Crystal, System, Method, Remark, Result
As on a Si site at the metastable structure of the coincident-site interface of TiSi2(001) in the C54 structure with wurtzite AlN(000-1) (N termination), "a single solute atom per 0.79 nm², 4:9 in-plane cell ratio, misoriented by 0.1°, AlN strained 2.5%/1.9%, shortest axis taken as a and longest as c", r2SCAN, "not checked against measurements; an idealized interface, with no sites tried inside the AlN; the clean interface may be only metastable; a lower, rearranged form isn't counted; may depend strongly on the coverage; the conductor would break within itself first; the fracture surfaces are metastable", energy to move a solute from a substitutional site in bulk TiSi2 to the TiSi2 fracture surface (negative if bound) -0.86 eV
Rh_i in amorphous GeSe, "q = -1, E_F = E_g/2 above the VBM, average of the lowest-energy sites of all cells", PBEsol on r2SCAN geometries, not checked against measurements; a learned potential made the glass; charge or spin leaves the guest in some cells; an electronic state is unsure, formation energy in the Rh-rich limit (bulk Rh reference) -0.80 eV; insertion energy relative to an isolated Rh atom -7.48 eV
"a 2-atom Re cluster on hydroxylated α-Al2O3(0001), with 15.3 bridging OH per nm²", unreacted with the surface, HSE06+D3(BJ)//r2SCAN+rVV10, the same calculation in r2SCAN+rVV10 missed its lab check; may include a change of the surface itself; the flat form isn't level, "total energy difference, heaped or upright configuration minus flat-lying configuration -0.17 eV"
gas-phase dissociative ionization e⁻ + CoCp(C2Me2)(CO) → CoCp(C2Me2) + CO⁺ + 2 e⁻, C2Me2: 2-butyne, PBE0-D3(BJ)//ωB97X-D3(BJ), not checked against measurements; the double hybrid and the other functionals disagree; a ground state's spin is unsure, thermochemical threshold at 0 K 14.78 eV